DFT results

## copper dialuminide [I4/mcm], substitutional magnesium on the aluminum site (Mg_Al)
PBEsol + defect scattering theory results
remark: not checked against measurements
direction-averaged residual resistivity per atomic percent in the dilute limit: 2.27 μΩ cm per at.%

## zinc-blende GaP [F-43m], vacancy of P, in its lowest form at each charge
HSE06 results
remark: not checked against measurements
(+3/+1) charge transition level above the VBM at -1.5% hydrostatic volume change: 0.099 eV
(+3/+1) charge transition level above the VBM at +1.5% hydrostatic volume change: 0.329 eV
defect level (+3/+1) above E_v with +2% biaxial strain in the (001) plane, in the energetically preferred orientation: 0.240 eV
CTL (+3/+1) from the valence band edge at -1% strain, [110] uniaxial loading, most favourable orientation: 0.086 eV
CTL (+3/+1) from the valence band edge at +1% strain, [110] uniaxial loading, most favourable orientation: 0.214 eV